{"formula": "tetragonal Nb4C5", "sg": "I4/m, tetragonal", "xc": "DFT-r2SCAN", "N(E) within ~0.4 eV of EF [states/eV per atom]": 0.373}